crystal & space group & theory & In quadrupolar coupling constant C$_{Q}$ (absolute value) [MHz] & highest pure quadrupole resonance frequency of indium [MHz] \\
\hline
LaInTe$_{2}$ & R3m & r²SCAN+rVV10 & 50.8 & 8.46 \\